| formula | symmetry | theory | result |
|---|---|---|---|
| CaFePoO6 | P-31c | r2SCAN+U | n(Fe 3d) per atom summed over filled states 5.6; occupied Fe 3d band centre relative to the VBM -5.76 eV; n(Po 6p) per atom summed over filled states 1.3; occupied Po 6p band centre relative to the VBM -4.96 eV; n(O 2p) per atom summed over filled states 5.0; occupied O 2p band centre relative to the VBM -2.59 eV |
| Sr4GaON3 | Pbca | r²SCAN | formation enthalpy -1.2 eV per atom |
| NaV2O4 | C2/c | r2SCAN+U | total magnetic moment per atom 0.4 μ_B/atom |
| Ag2CuCoO4 | P2/m | r2SCAN+U | distance between the nearest cobalt and oxygen atoms 1.90 angstrom; distance between the nearest copper and oxygen atoms 1.98 angstrom; distance between the nearest silver and oxygen atoms 2.08 angstrom |